{"compound": "ZnTe", "space_group": "F-43m", "system": "temperature: 900, mass of: Zn, mass: 4.0", "method": "Boltzmann equation in r²SCAN, with Zn's mass set to 4", "mean relative phonon linewidth at 900 K (BTE, r2SCAN, one element's mass changed) [%]": 10.9}